Computed values

compound & case & functional & remark & result \\
\hline
amorphous SiO$_2$ with 4.1 OH/nm² & band of the bend of OH bonded to Si (mixed with the Si-O stretch of OH bonded to Si; the higher in wavenumber of 2 such; one mode per cell) at the reacting site before the step O-H* + O-HfBr3* → (O)2HfBr2* + HBr (earlier: HfBr4 binds at O-H and loses Br as HBr), 1.5 nm² cell & DFT-PBEsol & not checked against measurements; one small patch, and a learned potential made the glass & out-of-plane IR intensity per cell 6.6 km/mol \\
the reaction W((CH3)3CN)2(N(CH3)2)2(g) + 12 O2(g) → W(s) + 12 CO2(g) + 15 H2(g) + 2 N2(g) & - & ωB97M(2) with measured sublimation enthalpies & the same calculation in ωB97M-V missed its lab check & ΔH$_{rxn}$(298 K) -45.41 eV \\